DFT results

Bi12NbO20 (I23), at 300 K | r2SCAN meta-GGA | wavenumber below which vibrational modes carry 50% of the heat current 27 cm-1 | wavenumber below which vibrational modes carry 90% of the heat current 118 cm-1
farringtonite Mg3(PO4)2, at 600 K | r2SCAN meta-GGA | wavenumber below which vibrational modes carry 50% of the heat current 84 cm-1 | wavenumber below which vibrational modes carry 90% of the heat current 217 cm-1
NdSe2 (P21/c, #14), at 300 K | r2SCAN+rVV10 | wavenumber below which vibrational modes carry 50% of the heat current 49 cm-1 | wavenumber below which vibrational modes carry 90% of the heat current 119 cm-1
Ga2TeS2 (Cc), at 600 K | r2SCAN+rVV10 | wavenumber below which vibrational modes carry 50% of the heat current 31 cm-1 | wavenumber below which vibrational modes carry 90% of the heat current 65 cm-1
CdBeSe2 (Pna21, #33), at 300 K | r2SCAN meta-GGA | wavenumber below which vibrational modes carry 50% of the heat current 30 cm-1 | wavenumber below which vibrational modes carry 90% of the heat current 74 cm-1
SrTaO3 (Pnma, #62), at 600 K | r2SCAN meta-GGA | wavenumber below which vibrational modes carry 50% of the heat current 142 cm-1 | wavenumber below which vibrational modes carry 90% of the heat current 403 cm-1
AgCd2GaSe2S2 (Cm, #8), at 300 K | r2SCAN+rVV10 | wavenumber below which vibrational modes carry 50% of the heat current 28 cm-1 | wavenumber below which vibrational modes carry 90% of the heat current 96 cm-1
Ba5Pt2O9 (P321, #150), at 300 K | r2SCAN meta-GGA | wavenumber below which vibrational modes carry 50% of the heat current 35 cm-1 | wavenumber below which vibrational modes carry 90% of the heat current 148 cm-1
SrScSi4N7 (P63mc, #186), at 600 K | r2SCAN meta-GGA | wavenumber below which vibrational modes carry 50% of the heat current 98 cm-1 | wavenumber below which vibrational modes carry 90% of the heat current 417 cm-1
layered antiperovskite Li7O2Br3 (I4/mmm), at 300 K | r2SCAN meta-GGA | wavenumber below which vibrational modes carry 50% of the heat current 63 cm-1 | wavenumber below which vibrational modes carry 90% of the heat current 353 cm-1
Li4TaNb3O12 (R3, #146), at 600 K | r2SCAN meta-GGA | wavenumber below which vibrational modes carry 50% of the heat current 78 cm-1 | wavenumber below which vibrational modes carry 90% of the heat current 288 cm-1
brannerite-type MgV2O6 (C2/m), at 300 K | r2SCAN+rVV10 | wavenumber below which vibrational modes carry 50% of the heat current 97 cm-1 | wavenumber below which vibrational modes carry 90% of the heat current 376 cm-1